Compound & Space group & System & Method & Remark & Result \\
\hline
bare TiN (100) substrate & - & Cl atom (bonded to Ti of the surface) of adsorbed atomic Cl, at a coverage of 0.86/nm² & r2SCAN ΔSCF on r2SCAN+rVV10 geometries & its lab check passed, but had no case like this & chlorine 2p3/2 electron binding energy below the Fermi level after calibration against a single experimental peak 198.13 eV \\
surface reaction CH$_2$CHCCH(ads) + O(ads) → CHCHCCH(ads) + OH(ads) on Rh(211) & - & - & harmonic transition-state theory on r2SCAN+rVV10//rev-vdW-DF2 & the same calculation in rev-vdW-DF2 missed its lab check on barriers; the slab's lower magnetic state isn't used & log₁₀(k$_1$/s⁻¹), forward step, per site with θ = 1 for each adsorbed reactant, T = 200 °C 0.7; log₁₀(k$_1$/s⁻¹), forward step, per site with θ = 1 for each adsorbed reactant, T = 300 °C 2.9; log₁₀(k$_1$/s⁻¹), forward step, per site with θ = 1 for each adsorbed reactant, T = 400 °C 4.4; common logarithm of the rate constant of the back reaction in s⁻¹ per site, at 300 °C and unit coverages 0.0 \\
interstitial H near the interface of HfO2/SiO2 on Si(001) & - & 0.2 Å into the amorphous SiO2 from interface 1, the upper (001) face of Si against SiO2, bonded to 2 Si at charge +1, bonded to 1 Si at charge -1 & TASK & one site in one model; a metastable level in HSE06; the same calculation in HSE06 missed its lab check & E$_t$ − E$_v$ (0/-1), Si 0.16 eV \\
amorphous InGaZnO4 (cooled at 3 K/ps) & - & O atom (bonded to 3 In and 1 Ga at 1.85 to 2.29 Å), defect-free, quenched sample 5 & DFT (r2SCAN) & such values missed their lab check; a learned potential made the glass & C_Q (e²qQ/h) of ¹⁷O 3.00 MHz; η$_Q$ 0.75 \\
Hf-substituted Al$_{0.67}$Sc$_{0.33}$N in the zinc blende structure, 6.25% of cation sites, charge-balanced by empty cation sites (2.08% of cation sites) & - & zero external stress, random alloy modelled by one Al$_{28}$Sc$_{16}$Hf$_3$N$_{48}$ SQS & r2SCAN+rVV10 & not checked against measurements & a lattice parameter 4.575 Å \\
4H-silicon carbide & - & magnesium dopant on a silicon site, 4H polytype, charge +1, spin 3/2, on the quasi-cubic site of Si, about C3v symmetry, nucleus: Si with 4 C at 1.86 to 1.90 Å, 1.86 Å from the atom with the most spin, mean of 6 alike & r2SCAN on HSE06 geometries & the isotropic part lacks core polarization & isotropic hyperfine constant a(²⁹Si) 7.69 MHz; anisotropic ²⁹Si hyperfine constant b (A∥ = a + 2b) -0.32 MHz \\
tetragonal Cu2 Ge2 Sr1 & No. 139 & after r2SCAN structural relaxation & HSE06 + Boltzmann transport with a constant mean free path & not checked against measurements & three-axis-averaged transverse orbital Δρ/ρ(0) at Bℓ = 100 T nm (ℓ the mean free path) 0.68 %; three-axis-averaged transverse orbital Δρ/ρ(0) at Bℓ = 1000 T nm (ℓ the mean free path) 21 %; relative resistivity change from orbital motion in a longitudinal magnetic field, averaged over three axes at Bℓ = 100 T nm 0.20 %; relative resistivity change from orbital motion in a longitudinal magnetic field, averaged over three axes at Bℓ = 1000 T nm 7.5 % \\
cubic cobalt monosilicide & No. 198 & sulfur interstitial & DFT (r2SCAN) & not checked against measurements; a host atom left its site as it relaxed; may not be converged with the cell's size & ΔE$_f$ relative to the most stable S site (Co-rich limit set by E$_f$ = 0 for a native defect) 5.98 eV; ΔE$_f$ relative to the most stable S site (Si-rich limit set by E$_f$ = 0 for a native defect) 4.30 eV; defect formation energy relative to the lowest-energy S site, with chemical potentials halfway between their extremes 5.14 eV \\
zincblende cadmium sulfide & No. 216 & antimony dopant on a sulfur site & hybrid DFT (HSE06) & a further charge may be stable; a charge may not be stable; not checked against measurements & upper limit of the stable charge-state range 5 e \\
aqueous oxidation of the Si-Si bond of SiH(OSiH3)2-SiH3 (a cluster model of silicon's native oxide) by H2O2 & - & extra explicit H2O: 3, etchant: 1 mol/L, reaction type: multistep oxidation & PBE0-D3(BJ)/SMD//B3LYP-D4 & this method missed its lab check & largest free energy barrier at 25 °C measured from the reactants or any preceding minimum 91.8 kJ/mol; log10(k$_{Eyring}$/s⁻¹) per bond at 25 °C with 1 mol/L etchant -3.3 \\
gaseous Sn(SH)3⁻ & - & singlet, anion of: tris(sulfanyl)tin & ωB97X-D3(BJ) & - & zero-point energy correction 0.731 eV; lowest vibrational frequency in the harmonic approximation 94 cm⁻¹; highest ν$_{harm}$ 2752 cm⁻¹ \\
Cl-covered Si(001)-2×1 & - & reaction AsH3(g) + Cl* → AsH2* + HCl(g) (exchange with a surface group; the two bonds swap partners) at a surface Ge atom next to Si, 2.36 nm² cell & rev-vdW-DF2//r2SCAN+rVV10 & not checked against measurements & activation energy E$_a$ measured from the adsorbed state 0.77 eV; energy of the transition state with respect to the infinitely separated reactants 0.63 eV; activation barrier for the reverse reaction, starting from the adsorbed products 0.48 eV \\
pristine p(2×2)-reconstructed Si(100) with buckled dimers & - & N atom (bonded to 2 N) of intact adsorbed benzotriazole, at a coverage of 0.85/nm² & r2SCAN ΔSCF on r2SCAN+rVV10 geometries & not checked against measurements; less sure, as electrons probably drifted into a level that the hole pulls down & core-level N 1s binding-energy shift (relative to N bonded to 2 N in gaseous benzotriazole) -0.69 eV; final-state (screening) part of the N 1s shift (relative to N bonded to 2 N in gaseous benzotriazole) -2.56 eV \\
the reaction cyclo[CH(SiH)CHCHCHCH]* → (Cp)* + SiH* on Si-terminated IrSi(011) (axes b < a < c) & - & - & r2SCAN+rVV10//rev-vdW-DF2 & the same calculation in rev-vdW-DF2 missed its lab check; the saddle has no imaginary mode on a rigid slab & E$_{TS}$ − E$_{IS}$, with the adsorbed reactant as initial state 0.45 eV \\
free-standing (01-11) film of 6 cation layers cut from hexagonal (P-3m1) La2O3 & - & 2×1 slab supercell, top and bottom each binding 1 NH$_3$ per 55 Å² cell, (hkl) in the 3.9 × 3.9 × 6.1 Å setting & PBEsol on r2SCAN+rVV10 geometries & not checked against measurements & surface energy per unit area (mean of both faces, relative to the crystal and free NH3 at 0 K) 0.53 J/m²; energy relative to the bulk hexagonal (P-3m1) phase and free NH3 at 0 K 151.9 meV per cation; average adsorption energy E$_{ads}$ per NH$_3$ molecule, referenced to the clean slab (negative if favourable) -0.638 eV \\
C$_2$H$_4$ adsorbed on the Ir(211) surface & - & - & optB88-vdW//rev-vdW-DF2 & the same calculation in rev-vdW-DF2 missed its lab check on binding energies & Gibbs free energy change on adsorption (harmonic) at 200 °C and 10 Pa -0.73 eV; Gibbs free energy change on adsorption (harmonic) at 300 °C and 10 Pa -0.49 eV; Gibbs free energy change on adsorption (harmonic) at 400 °C and 10 Pa -0.24 eV \\
4-atom Ti cluster on the bare TiC(100) surface & - & before reaction with the surface & r2SCAN+rVV10 & this method missed its lab check; rests on an intact structure that is metastable against reacting with the surface & energy of the heaped or upright form less the flat-lying form 1.47 eV \\
monoclinic polymorph of Hf$_{0.5}$Zr$_{0.5}$O$_2$ (space group P21/c) & - & Hf$_{16}$Zr$_{16}$O$_{64}$ SQS supercell, one configuration, matched to the polar phase's (111) plane at 0% biaxial strain, own lowest-energy orientation & DFT (LDA) & not checked against measurements; the monoclinic phase is strongly distorted & smallest of the three pseudocubic lattice parameters 5.030 Å; intermediate edge length of the pseudocubic cell 5.137 Å; maximum pseudocubic lattice parameter 5.339 Å \\
a-Si$_3$N$_4$ surface bearing 4.3 NH$_2$ groups and 4.3 NH groups per nm² & - & reaction Ru(tmm)(CO)3 → Ru(tmm)(CO)2* + CO (Ru(tmm)(CO)3 = tricarbonyl(trimethylenemethane)ruthenium) at a full inhibitor layer of HCOOH (bound by HCOOH + NH2* → CHO2* + NH3; 4.3 per nm²), surface cell area 1.16 nm², p = 10 Pa & transition-state theory on optB88-vdW//r2SCAN+rVV10 & not checked against measurements; an unconfirmed saddle; its edge-sharing tetrahedra may be unusually reactive; one patch of a glass that a learned potential made; the slab has a lower form; with estimated vibrations & Arrhenius parameter E$_a$ for the rate constant from the adsorbed state at 250 °C 1.63 eV; log10[k(250 °C)/s⁻¹] for the adsorbed precursor state reacting -2.2; decadic logarithm of the reverse reaction rate constant, k in s⁻¹, at 250 °C 7.3; log10 of the reaction probability at 250 °C -13.2 \\
monoclinic arsenic triselenide & No. 12 & tungsten interstitial, chemical potentials referenced to the elemental phases & hybrid DFT (HSE06) & a lower state may be missing; an unsure finite-size correction; a hybrid suits this metal reservoir poorly; not checked against measurements & formation energy at the VBM for charge state +5 -0.73 eV \\
monoclinic HZO & No. 7 & hydrogen interstitial complexed with a hydrogen interstitial, -2 charge state, polar o-phase, Hf and Zr ordered on alternate (001) planes & DFT (r2SCAN) & - & q$_{Bader}$(Zr) for one atom 1.6 Å from the defect center 2.51 e; q$_{Bader}$(Zr) for one atom 1.9 Å from the defect center 2.61 e; O Bader charge averaged over 2 atoms located 2.0 Å from the center of the defect -1.31 e; q$_{Bader}$(O) for one atom 2.4 Å from the defect center -1.32 e; q$_{Bader}$(Hf) for one atom 2.5 Å from the defect center 2.59 e; q$_{Bader}$(O) for one atom 2.7 Å from the defect center -1.32 e \\
sp²-bonded a-BN with one extra Mg atom & - & charge: 0, configurational average over supercells & DFT (r2SCAN) & not checked against measurements; the glass is a bond-switching model; may be too low, as a lower state was found & migration energy barrier to a distance of 10 Å, referenced to the lowest site 2.66 eV \\
reaction Ni(CH$_2$CHCH$_2$)(CH$_2$CHCH)* → Ni(CH$_2$CHCH$_2$)* + CH$_2$CHCH* on Ni-terminated δ-Ni$_2$Si(100) (axes b < a < c) & - & - & RPBE//rev-vdW-DF2 & this method puts whole depositions too far uphill & ΔE of reaction with adsorbates at infinite separation -0.08 eV \\
the aqueous cleavage of the Ga-As bond of Ga(OH)2(H2O)-AsH2 (a cluster model of GaAs) by H3PO4 & - & no further explicit waters, etchant at 1 mol/L, a path on which the metal first binds the new group & PBE0-D3(BJ)/SMD//B3LYP-D4 & this method missed its lab check; the metal has fewer neighbors than in many solids, so may react far more easily than its film; the metal may hold too few waters; ωB97M-V's barriers on metals are below measured ones & largest free energy barrier at 25 °C measured from the reactants or any preceding minimum 63.1 kJ/mol; log10(k$_{Eyring}$/s⁻¹) per bond at 25 °C with 1 mol/L etchant 1.7 \\
a-Al$_2$O$_3$ slab with 7.2 surface OH per nm² & - & MoO2Cl2 adsorbed on a full inhibitor layer of phenol (bound by phenol + OH* → C6H5O* + H2O; 3.6 per nm²), surface cell area 1.11 nm² & r2SCAN+rVV10 & one patch of a glass that a learned potential made; the slab has a lower form & shortest Mo–C distance between the molecule and an inhibitor (Mo in the molecule, C in the inhibitor) 3.60 Å; vertical distance of the precursor's Mo above the undisturbed layer's highest heavy atom -0.1 Å; net molecular charge in the adsorbed state (Bader partitioning) -0.03 e \\
orthorhombic Ag2 Ca1 & No. 74 & r2SCAN-optimized geometry with lattice parameters a < b < c & LAK & - & areal ballistic conductance for transport normal to the (111) plane 0.531 ×10¹⁵ S/m² \\
ZrO$_2$ (polar orthorhombic Pca2₁) doped with Sr on 3.12% of the cation sublattice and charge-balanced by vacancies on 1.56% of O sites & - & Zr$_{31}$SrO$_{63}$ SQS supercell, one configuration, matched to the polar phase's (001) plane at +3% biaxial strain, own lowest-energy orientation & r2SCAN+rVV10 & not checked against measurements & smallest of the three pseudocubic lattice parameters 4.979 Å; intermediate edge length of the pseudocubic cell 5.218 Å; maximum pseudocubic lattice parameter 5.440 Å \\
cubic gold & No. 225 & under uniaxial tension along [111], all other stress components relaxed & DFT (r2SCAN) & - & [1$\bar{1}$0] lateral strain at a longitudinal tensile strain of 1% -0.4 %; [1$\bar{1}$0] lateral strain at a longitudinal tensile strain of 2.5% -1.0 %; [1$\bar{1}$0] lateral strain at a longitudinal tensile strain of 5% -1.8 % \\
a free-standing (001) film of 3 cation layers cut from polar orthorhombic (Pca21) ZrO2 & - & polar axis c, with 1 × (F⁻ added on the positive face and O replaced by F on the negative face) per 27 Å² cell & LDA on r2SCAN+rVV10 geometries & not checked against measurements & surface energy per unit area (mean of both faces, relative to the crystal and free HF and H2O at 0 K) 1.09 J/m²; ΔE vs. bulk m-phase (P21/c) and free HF and H$_2$O at 0 K 648.1 meV per cation; bulk energy of the parent phase with respect to monoclinic P21/c bulk 40.1 meV per cation; vacuum level step across the film (positive-polarization side minus negative-polarization side) -1.28 eV \\
bond scission of adsorbed CH$_3$C(CH$_2$)O that gives CH$_2$C(CH$_2$)O* and H* on ruthenium (10$\bar{1}$5) & - & - & RPBE//rev-vdW-DF2 & - & E$_{TS}$ − E$_{IS}$, with the adsorbed reactant as initial state 0.61 eV \\
ScF$_3$(100) (5-fold-coordinated site) & - & reaction Sc* + F* + HCl(g) → ScCl* + HF(g) at a top Sc atom (originally bonded to 5 F), 1.62 nm² supercell & r2SCAN+rVV10 & not checked against measurements & reaction energy for uptake of the ligand 0.04 eV \\
a-WO$_3$ vs. a-SiO$_2$ substrate pair (the former modeling W native oxide with 4.1 OH/nm², the latter with 4.1 OH/nm²) & - & initial uptake of (benzene)(1,3-cyclohexadiene)ruthenium with no inhibitor, under 10 Pa of precursor & transition-state theory on HSE06-D3(BJ)//r2SCAN+rVV10 (no better than guessing on published processes) & r2SCAN+rVV10 missed its lab check on sticking probabilities; first steps on ideal surfaces, not a film's selectivity; one patch of a glass that a learned potential made; the limits are for a further step that takes 1 s or no time; the slab has a lower form; this approach missed its lab check on selectivity; uptake on SiO2 may be too low; uptake on oxidised W may be too low & log₁₀ of uptake rate on oxidized W over SiO$_2$ (lower limit, 150 °C) -4.6; log₁₀ of uptake rate on oxidized W over SiO$_2$ (lower limit, 250 °C) -6.4; log₁₀ of uptake rate on oxidized W over SiO$_2$ (lower limit, 350 °C) -7.6; upper bound on log10(r$_{ox}$-W/r_SiO$_2$) at 150 °C 4.7; upper bound on log10(r$_{ox}$-W/r_SiO$_2$) at 250 °C 7.5; upper bound on log10(r$_{ox}$-W/r_SiO$_2$) at 350 °C 9.3 \\